{"formula": "NbSiSe", "sg": "P4/nmm, tetragonal", "case": "2D form, thickness 1 layer", "xc": "HSE06+D3(BJ)", "density of states within about 0.2 eV of the Fermi level [states/eV per atom]": 0.293}
{"formula": "Sc3Rh2In3", "sg": "P-62m, hexagonal", "case": "Ag incorporated on the Rh sublattice, on 1 of 6 sublattice sites", "xc": "DFT-r2SCAN", "density of states within about 0.4 eV of the Fermi level [states/eV per atom]": 0.558}
{"formula": "GdPtP(11-20) surface", "sg": "P-6m2, hexagonal", "case": "film 6.2 angstroms in thickness", "xc": "DFT-PBEsol", "density of states within about 0.2 eV of the Fermi level [states/eV per atom]": 0.429, "spin polarisation near the Fermi level [%]": -0.06, "largest spin moment on one atom [μB]": 6.942}
{"formula": "Fe3CoN4", "sg": "P-43m, cubic", "xc": "DFT-r2SCAN", "theoretical band gap [eV]": 0.00}
{"formula": "Ba2YbBiO6", "sg": "R-3, rhombohedral", "case": "neutral missing Ba atom, 30-atom host supercell", "xc": "DFT-HSE06", "density of states within about 0.4 eV of the Fermi level [states/eV per atom]": 0.393}
{"formula": "CoPt2Ni4(11-20) surface", "sg": "R3m, rhombohedral", "case": "film 6.5 angstroms in thickness", "xc": "r2SCAN+rVV10", "density of states within about 0.2 eV of the Fermi level [states/eV per atom]": 0.766, "spin polarisation near the Fermi level [%]": -60.45, "largest spin moment on one atom [μB]": 2.162}
{"formula": "YCuPbS3", "sg": "Pnma, orthorhombic", "case": "Bi incorporated on the Pb sublattice, on 1 of 8 sublattice sites", "xc": "SOGGA", "theoretical widest gap near the Fermi level [eV]": 0.780, "theoretical gap between filled and empty levels [eV]": 0.000}
{"formula": "Ag6SnSb", "sg": "P4/mmm, tetragonal", "xc": "mBEEF", "volume [Å³ per atom]": 18.9}
{"formula": "YTaGe(100) surface", "sg": "P4/nmm, tetragonal", "case": "film 4.0 angstroms in thickness", "xc": "HSEsol+SOC", "density of states within about 0.2 eV of the Fermi level [states/eV per atom]": 0.758}
{"formula": "LaSb2O4Cl", "sg": "P4/mmm", "xc": "DFT-HSE06", "volume [Å³ per atom]": 16.6}
{"formula": "KMg3ZnBi3", "sg": "R3m", "xc": "DFT-HSE06", "theoretical band gap [eV]": 0.00}
{"formula": "Mg4IrPtIn2", "sg": "P-6m2, hexagonal", "xc": "DFT-r2SCAN", "lattice constant a [Å]": 4.629, "lattice constant c [Å]": 8.359, "density [g/cm³]": 7.644, "mean distance to the nearest neighbour [Å]": 2.706, "shortest distance between two atoms [Å]": 2.673}
{"formula": "Si3CGe2", "sg": "Cm, monoclinic", "case": "neutral missing Si atom (site 3 of 3), 36-atom host supercell", "xc": "r2SCAN+SOC", "density of states within about 0.4 eV of the Fermi level [states/eV per atom]": 0.160}
{"formula": "HfTaSe", "sg": "P4/nmm, tetragonal", "case": "neutral missing Hf atom, 24-atom host supercell", "xc": "TM", "density of states within about 0.4 eV of the Fermi level [states/eV per atom]": 0.585}
{"formula": "MoB", "sg": "Pnma, orthorhombic", "xc": "optB88-vdW", "density of states within about 0.4 eV of the Fermi level [states/eV per atom]": 0.548}
{"formula": "MgScAu2", "sg": "Fm-3m, cubic", "case": "neutral missing Mg atom, 64-atom cell, μi = μi(pure element)", "xc": "GAM", "remark": "doubtful", "formation energy [eV]": 1.75}
{"formula": "Pd4S", "sg": "P-421c, tetragonal", "xc": "rev-vdW-DF2", "volume [Å³ per atom]": 14.9}
{"formula": "InTe(101) surface", "sg": "I4/mcm, tetragonal", "case": "film 5.4 angstroms in thickness", "xc": "MS2", "ionization potential [eV]": 4.72}
{"formula": "NiSbO2", "sg": "C2221", "xc": "PBEsol+U", "density of states within about 0.2 eV of the Fermi level [states/eV per atom]": 0.075, "spin polarisation near the Fermi level [%]": -81.78, "largest spin moment on one atom [μB]": 0.985}
{"formula": "Sc3Ir2Ga3", "sg": "P31m, trigonal", "case": "neutral native Ir interstitial, 24-atom host supercell", "xc": "DFT-r2SCAN", "density of states within about 0.4 eV of the Fermi level [states/eV per atom]": 0.570}
{"formula": "Fe2Ir3Zn(110) surface", "sg": "P4/mmm, tetragonal", "case": "film 7.6 angstroms in thickness", "xc": "DFT (LDA)", "work function [eV]": 4.81}
{"formula": "Nb4CoNi5Al2", "sg": "Amm2, orthorhombic", "xc": "DFT-r2SCAN", "mean distance from Ni to its 12 nearest neighbours [Å]": 2.625}
{"formula": "SrYF5", "sg": "C2/c, monoclinic", "case": "H incorporated on the F sublattice (2-fold site), on 1 of 20 sublattice sites", "xc": "r2SCAN+D3(BJ)-ATM", "remark": "doubtful: it includes the strain energy of another functional's geometry", "substitution energy [eV]": 5.35}
{"formula": "YScCu2", "sg": "P4/mmm, tetragonal", "xc": "vdW-DF-cx", "density of states within about 0.2 eV of the Fermi level [states/eV per atom]": 0.649, "mean Fermi velocity [10⁵ m/s]": 4.363}